Calculated properties

With SevenNet-0 (machine-learned potential), we obtain for NaRhAs (P213) a lowest optical phonon at the zone centre (negative if imaginary) of -25.35 cm⁻¹.
With DFT-HSE06, we obtain for CsRb2CoO4 (I-4m2) a formation energy of -1.13 eV/atom.
With DFT (LDA), we obtain for an atomically thin sheet of cobaltous iodide a net magnetic moment of 0.33 μB/atom.
Calculations on Nb2V2Si4As3P (I4mm) with DFT-PBEsol yield a density of states within about 0.4 eV of the Fermi level of 0.272 states/eV per atom, a shear modulus (Hill average) of 109.8 GPa, a Young's modulus (Hill average) of 270.3 GPa, an elastic constant C11 of 366.7 GPa, an elastic constant C12 of 47.32 GPa and an elastic constant C13 of 82.14 GPa.
Calculations on tetragonal AsBaCdF (P4/nmm) with GW (G0W0@HSE06) yield a calculated band gap of 1.95 eV.
With r2SCAN+D3(BJ), we obtain for C4H6I2N2Zn (Cmcm) a calculated smallest direct gap of 4.277 eV.
With DFT-PBEsol, we obtain for W4Se5O3 (Cm) (remark: doubtful: it includes the strain energy of another functional's geometry) a formation energy of -1.03 eV/atom.
With DFT-HSE06, we obtain for monoclinic AsMg2P3Sn2 (C2) a bulk modulus of 61 GPa.
With DFT-PBEsol, we obtain for CuNi5Al2 (I4/mmm) a formation energy of -0.43 eV/atom.
Calculations on Y2S2Se (R-3m) with r2SCAN+D3(BJ) yield a hole mass (harmonic mean over directions) of 1.104 m_e, a shear modulus (Hill average) of 17.07 GPa, a Young's modulus (Hill average) of 43.86 GPa, an elastic constant C11 of 101.5 GPa and an elastic constant C12 of 30.18 GPa.
With PBEsol+DMFT, we obtain for tetragonal Mn4Ni5 (I4/mmm) (ε_biax = -1.5% in the (001) plane) (remark: not the ground state) a largest lasting moment of a d shell in the paramagnet of 3.189 μB and a largest instantaneous moment of a d shell of 3.432 μB.
Calculations on tetragonal GdKO6Ru2 (P4/mmm) with LAK (remark: doubtful: it includes the strain energy of another functional's geometry) yield a formation energy of -1.94 eV/atom.
With MACE-MPA-0 (machine-learned potential), we obtain for tetragonal GeTi8 (I4/mmm) (+2% uniaxial strain parallel to [110]) (remark: doubtful: it relaxed to a cell whose proportions differ from the given one's by over 8%) a volume of 16.7 Å³/atom.
Calculations on tetragonal HfO4Ta (P4/nmm) (under 5 GPa) with CHGNet 0.3.0 (machine-learned potential) yield a volume of 10.5 Å³/atom.
Calculations on orthorhombic CuFe2Zr3 (Cmmm) with DFT-PBEsol yield a volume of 15.8 Å³/atom.
Calculations on triclinic C12H12Br4CuN2 (P-1) (fixed C12H12Cl4CuN2 cell) with DFT (LDA) (remark: doubtful: a missing or small moment may come from starting with too little spin, or none) yield a density of states within about 0.4 eV of the Fermi level of 0.082 states/eV per atom.